Crystal & Space group & Method & Result \\
\hline
vacancy-ordered double perovskite K2TiCl6 & Fm-3m & an optimally tuned hybrid (PBE-based) & theoretical Eg^dir − Eg (optimally tuned hybrid) 0.01 eV; tuned short-range Fock exchange fraction α 41.2 %; spatial spread of the Wannier orbital on which the hybrid functional is tuned 1.43 Å² \\
Na₃BO₃ & P2₁/c & an optimally tuned hybrid (PBE-based) & theoretical Eg^dir − Eg (optimally tuned hybrid) 0.04 eV; tuned short-range Fock exchange fraction α 40.2 %; spatial spread of the Wannier orbital on which the hybrid functional is tuned 3.25 Å² \\
defect chalcopyrite CdAl₂Te₄ & I4̄ & an optimally tuned hybrid (PBE-based, with a spin-orbit correction) & theoretical Eg^dir − Eg (optimally tuned hybrid) 0.22 eV \\
YSF & P6₃mc & an optimally tuned hybrid (PBE-based, with a spin-orbit correction) & theoretical Eg^dir − Eg (optimally tuned hybrid) 0.85 eV \\